At the r2SCAN level, monoclinic Y$_{7}$Fe$_{4}$C$_{9}$ [C2/m, monoclinic] shows a mean Bader basin volume (Y) of 15.4 Å³, a mean Bader basin volume (Fe) of 15.8 Å³ and a mean Bader basin volume (C) of 14.1 Å³.
According to r2SCAN, monoclinic Ta$_{8}$VGa$_{2}$ [C2/m, monoclinic] has a mean Bader basin volume (Ta) of 17.6 Å³, a mean Bader basin volume (V) of 12.3 Å³ and a mean Bader basin volume (Ga) of 17.3 Å³.
According to r²SCAN+U, triclinic La$_{4}$Co$_{3}$MnO$_{12}$ [P$\bar{1}$, triclinic] has a mean Bader basin volume (La) of 17.2 Å³, a mean Bader basin volume (Co) of 7.6 Å³, a mean Bader basin volume (Mn) of 6.5 Å³ and a mean Bader basin volume (O) of 11.3 Å³.
According to r2SCAN, cubic Ba$_{2}$RhTaO$_{6}$ [Fm$\bar{3}$m, cubic] has a mean Bader basin volume (Ba) of 20.7 Å³, a mean Bader basin volume (Rh) of 11.6 Å³, a mean Bader basin volume (Ta) of 8.9 Å³ and a mean Bader basin volume (O) of 11.8 Å³.
According to r2SCAN, tetragonal HfMoGa$_{6}$ [P4/mmm, tetragonal] has a mean Bader basin volume (Hf) of 14.4 Å³, a mean Bader basin volume (Mo) of 17.2 Å³ and a mean Bader basin volume (Ga) of 15.8 Å³.
At the r2SCAN level, orthorhombic BaAu$_{10}$Al$_{2}$ [Fmmm, orthorhombic] shows a mean Bader basin volume (Ba) of 23.3 Å³, a mean Bader basin volume (Au) of 21.7 Å³ and a mean Bader basin volume (Al) of 6.0 Å³.
According to r2SCAN, rhombohedral Ca$_{4}$In$_{3}$ [R$\bar{3}$, rhombohedral] has a mean Bader basin volume (Ca) of 16.5 Å³ and a mean Bader basin volume (In) of 46.9 Å³.
According to r2SCAN, orthorhombic YMg$_{14}$Cu [Amm2, orthorhombic] has a mean Bader basin volume (Y) of 21.5 Å³, a mean Bader basin volume (Mg) of 19.2 Å³ and a mean Bader basin volume (Cu) of 46.6 Å³.
At the r2SCAN level, cubic HfPdAuGa [F$\bar{4}$3m, cubic] shows a mean Bader basin volume (Hf) of 13.0 Å³, a mean Bader basin volume (Pd) of 19.0 Å³, a mean Bader basin volume (Au) of 21.6 Å³ and a mean Bader basin volume (Ga) of 14.4 Å³.
According to r2SCAN, orthorhombic Ir$_{2}$GeAs [Pmc2$_{1}$, orthorhombic] has a mean Bader basin volume (Ir) of 17.8 Å³, a mean Bader basin volume (Ge) of 12.7 Å³ and a mean Bader basin volume (As) of 14.6 Å³.
According to r²SCAN+rVV10, monoclinic Ba$_{6}$IrP$_{2}$Br$_{3}$ [C2/m, monoclinic] has a mean Bader basin volume (Ba) of 29.3 Å³, a mean Bader basin volume (Ir) of 39.5 Å³, a mean Bader basin volume (P) of 42.0 Å³ and a mean Bader basin volume (Br) of 43.0 Å³.
At the r2SCAN level, orthorhombic Mg$_{3}$Al$_{7}$Si$_{4}$O$_{22}$ [Amm2, orthorhombic] shows a mean Bader basin volume (Mg) of 4.8 Å³, a mean Bader basin volume (Al) of 3.3 Å³, a mean Bader basin volume (Si) of 2.8 Å³ and a mean Bader basin volume (O) of 14.7 Å³.
According to r2SCAN, CaAu2Sb [Fm-3m] has a mean Bader basin volume (Ca) of 12.7 Å³, a mean Bader basin volume (Au) of 25.3 Å³ and a mean Bader basin volume (Sb) of 24.4 Å³.
According to r2SCAN, monoclinic Pd$_{4}$CuAl [C2/m, monoclinic] has a mean Bader basin volume (Pd) of 17.0 Å³, a mean Bader basin volume (Cu) of 10.8 Å³ and a mean Bader basin volume (Al) of 5.4 Å³.
According to r²SCAN+rVV10, monoclinic TiNbS$_{4}$ [P2/m, monoclinic] has a mean Bader basin volume (Ti) of 8.8 Å³, a mean Bader basin volume (Nb) of 11.9 Å³ and a mean Bader basin volume (S) of 24.6 Å³.
At the r2SCAN level, Sc3ZrSi8 [Pmm2] shows a mean Bader basin volume (Sc) of 10.6 Å³, a mean Bader basin volume (Zr) of 13.8 Å³ and a mean Bader basin volume (Si) of 19.5 Å³.
According to r²SCAN+rVV10, orthorhombic BaCeCuSeS$_{2}$ [Cmcm, orthorhombic] has a mean Bader basin volume (Ba) of 27.0 Å³, a mean Bader basin volume (Ce) of 20.1 Å³, a mean Bader basin volume (Cu) of 14.2 Å³, a mean Bader basin volume (Se) of 31.1 Å³ and a mean Bader basin volume (S) of 31.0 Å³.
At the r²SCAN+rVV10 level, tetragonal MgGaAlTe$_{4}$ [I$\bar{4}$, tetragonal] shows a mean Bader basin volume (Mg) of 7.7 Å³, a mean Bader basin volume (Ga) of 18.1 Å³, a mean Bader basin volume (Al) of 8.5 Å³ and a mean Bader basin volume (Te) of 47.7 Å³.
At the r2SCAN level, monoclinic NaAg(CN)$_{2}$ [C2/c, monoclinic] shows a mean Bader basin volume (Na) of 8.7 Å³, a mean Bader basin volume (Ag) of 25.7 Å³, a mean Bader basin volume (C) of 13.0 Å³ and a mean Bader basin volume (N) of 21.3 Å³.
At the r2SCAN level, monoclinic Ag$_{3}$RhF$_{7}$ [Cm, monoclinic] shows a mean Bader basin volume (Ag) of 18.0 Å³, a mean Bader basin volume (Rh) of 11.4 Å³ and a mean Bader basin volume (F) of 12.6 Å³.
At the r²SCAN+rVV10 level, triclinic C$_{26}$H$_{26}$N$_{2}$O$_{3}$S [P1, triclinic] shows a mean Bader basin volume (C) of 10.8 Å³, a mean Bader basin volume (H) of 6.2 Å³, a mean Bader basin volume (O) of 18.1 Å³, a mean Bader basin volume (N) of 11.3 Å³ and a mean Bader basin volume (S) of 5.0 Å³.
At the r2SCAN level, U2Cr30P19 [P-6] shows a mean Bader basin volume (U) of 18.6 Å³, a mean Bader basin volume (Cr) of 10.4 Å³ and a mean Bader basin volume (P) of 16.7 Å³.
According to r²SCAN+rVV10, C11H9F2NO3 [P21] has a mean Bader basin volume (C) of 8.6 Å³, a mean Bader basin volume (H) of 5.5 Å³, a mean Bader basin volume (O) of 17.6 Å³, a mean Bader basin volume (N) of 11.1 Å³ and a mean Bader basin volume (F) of 15.8 Å³.
According to r2SCAN, La₁₀US₁₆ [P4̄] has a mean Bader basin volume (La) of 20.7 Å³, a mean Bader basin volume (U) of 21.1 Å³ and a mean Bader basin volume (S) of 27.4 Å³.